Task: estimate the r²SCAN-D4/SMD//B3LYP-D4 with 12 explicit outer waters result for the aqueous half-reaction [Ru(OH)5(H2O)]⁻ + H⁺ + e⁻ ⇌ [Ru(OH)4(H2O)2]⁻ (remark: the method's mean absolute error on like measurements is 0.30 V).
Answer: standard reduction potential vs SHE 0.10 V

Task: estimate the r2SCAN result for a Ga atom (neighbours O at 1.81, 1.83, 1.87 and 1.90 Å; nearest metal Zn at 3.05 Å; 4.19 Å from the defect) at an O vacancy (charge +1; the missing O was bonded to 2 Ga and 1 Zn; nearest metals Ga at 1.6 Å, Zn at 2.6 Å, Ga at 2.7 Å, Ga at 3.1 Å and Zn at 3.2 Å) in amorphous gallium-zinc oxide (1:1 Ga:Zn) (remark: a learned potential made the glass; this form is never the stable one in HSE06).
Answer: net s spin on the atom (in its PAW sphere) 0.005 electrons, net p spin on the atom (in its PAW sphere) 0.006 electrons and net d spin on the atom (in its PAW sphere) 0.002 electrons

Q: What does HSE06 on r²SCAN geometries give for a Zn atom (bonded to 4 O; 3.23 Å from the defect) at interstitial H (charge -1; as a hydroxyl; nearest metals Zn at 2.4 Å, Ga at 2.6 Å, In at 2.6 Å, In at 2.7 Å and Ga at 2.9 Å) in low-density a-InGaZnO4 (ρ = 5.24 g/cm³) (remark: such values missed their lab check; a learned potential made the glass; metals trap two of the electrons, and in HSE06 such forms are almost never as stable as charge +1)?
A: The quadrupole coupling C_Q of ⁶⁷Zn is -13.4 MHz.

Q: What does ωB97M-V/SMD//B3LYP-D4 give for the third intermediate in the aqueous cleavage of the Sb-O bond of Sb(OH)2-OSb(OH)2 (a cluster model of the native oxide of a III-V compound of Sb) by acid hydrolysis with H3O⁺ (3 further explicit waters, etchant at 1 mol/L, associative path; at this point: adduct)?
A: The Sb-O Wiberg bond order (bond to the leaving group) is 0.17, the intrinsic atomic orbital charge on the central Sb is 1.63 e and the intrinsic atomic orbital charge on the leaving O is -0.87 e.

Task: estimate the r²SCAN with spin–orbit coupling + Boltzmann transport with a constant mean free path result for orthorhombic NbPS [Immm] (r2SCAN-relaxed structure, a < b < c) (remark: the same calculation in r2SCAN missed its lab check; so anisotropic that a polycrystal's value can lie far from the mean).
Answer: apparent carrier density from the size of the mean Hall coefficient at 295 K 1.32 ×10²² cm⁻³ and Hall mobility at 295 K per nm of mean free path 2.05 cm²/(V s)

Task: estimate the r2SCAN result for the vacancy-type Frank partial dislocation in cubic ZnSe [F-43m] (partial with b = 1/3⟨111⟩ bounding a (111) stacking fault, ξ ∥ ⟨110⟩, lowest-energy core of those found, dipole supercell with cores 17 Å apart) (remark: not checked against measurements).
Answer: shortest Zn-Se bond (at the Zn core) 2.36 Å, longest Zn-Se bond (at the Zn core) 2.70 Å, shortest Zn-Zn bond (at the Zn core) 2.48 Å and longest Zn-Zn bond (at the Zn core) 2.50 Å

Task: estimate the harmonic transition-state theory on r²SCAN+rVV10//rev-vdW-DF2 result for the reaction AlHCl2* → AlHCl* + Cl* on Al/Ir-terminated IrAl(110) (remark: the same calculation in rev-vdW-DF2 missed its lab check on barriers).
Answer: log10 of the reaction probability per collision from the gas (300 °C) 0.0

Q: What does a collision-limit estimate on PBE0-D3(BJ) give for the gas-phase reaction BCl2(OH) → BCl(OH) + Cl (remark: not checked against measurements)?
A: The log10 of an upper bound on the high-pressure rate constant in s⁻¹ (200 °C) is -37.5, the log10 of an upper bound on the high-pressure rate constant in s⁻¹ (300 °C) is -28.0 and the log10 of an upper bound on the high-pressure rate constant in s⁻¹ (400 °C) is -21.4.

Task: estimate the r2SCAN result for an O atom (neighbours In at 2.16 Å (which has 5 O), In at 2.17 Å (6 O), In at 2.28 Å (4 O), In at 2.59 Å (5 O); 3.4 Å from the defect) at an O vacancy (charge 0; the missing O was bonded to 2 In and 2 Ga; nearest metals In at 2.1 Å, In at 2.1 Å, Ga at 2.1 Å, Ga at 2.4 Å and In at 3.5 Å) in amorphous In-Ga-Zn-O (In:Ga:Zn = 3:2:1) (remark: not checked against measurements; a learned potential made the glass; with the core hole its sign may differ).
Answer: initial-state O 1s binding-energy shift (relative to its element's mean in the defect-free film) -0.65 eV and initial-state O 1s binding-energy shift (relative to the same atom without the defect) -0.34 eV

Q: What does harmonic transition-state theory on RPBE//rev-vdW-DF2 give for the elementary step CH2C(O)CHCO* + * → CH2C(CH)O* + CO* on Rh(111)?
A: The log10 of the forward rate constant in s⁻¹ (200 °C) is 7.7, the log10 of the forward rate constant in s⁻¹ (300 °C) is 8.8, the log10 of the forward rate constant in s⁻¹ (400 °C) is 9.6 and the log10 of the backward rate constant in s⁻¹ (300 °C, per site at unit coverages) is 3.4.

Task: estimate the RPA+rSE@PBEsol//r²SCAN+rVV10 result for ZrCl4 on hydroxylated monoclinic HfO2(-111) with 2.3 terminal and 2.3 bridging OH per nm² (associative (non-dissociative) adsorption at 0.76 nm⁻²) (remark: not checked against measurements; at best metastable, as a reacted form is lower in r2SCAN+rVV10; a bond of the surface opens).
Answer: adsorption energy (negative if bound) -3.14 eV

Task: estimate the RPBE//rev-vdW-DF2 result for the reaction SiHOC(CH3)(CHC(CH3)(O))* → acac* + SiH* on Ni(111) (acac: acetylacetonate) (remark: not checked against measurements).
Answer: reaction energy (each species adsorbed separately) 0.36 eV